With rev-vdW-DF2 with HSE06 band edges, we obtain for interstitial B in 4H-SiC in P63mc (with the pure elements as reservoirs) (remark: a lower state may be missing; not checked against measurements) a defect formation energy E^f for a mid-gap Fermi level of 5.21 eV and a stable charge state q at midgap EF of 1 e.

With r2SCAN + Landauer transport, we obtain for Ni_Ru substitution at the Σ3 (112)[1-10] STGB in CsCl-type RuAl (1.15 solute atoms/nm²) (remark: this method missed its lab check on pure metals' clean boundaries; the solute hardly binds there; the solute's site lies off the boundary plane; may not be converged) a solute-induced increase in specific grain boundary resistance of 0.071 fΩ m², a specific resistance of 0.726 fΩ m², an average reflection probability R of 49.7 % and an area-normalised Landauer conductance, G/A of 0.6846 ×10¹⁵ S/m².

With r2SCAN+rVV10//PBE0-D3(BJ), we obtain for the gas-phase reaction SiH2Cl2 → SiHCl + HCl (remark: the same calculation in ωB97M-V missed its lab check on main-group barriers; the saddle lies below the separated products) a ΔH‡_298 (single step) of 279.2 kJ mol⁻¹.

Calculations on bond scission in a free W(CO)2(NO) molecule to form W(CO)(NO) and CO with B2GP-PLYP-D3(BJ)//ωB97X-D3(BJ) (remark: not checked against measurements; spin-contaminated) yield a 0 K bond dissociation energy of 2.51 eV.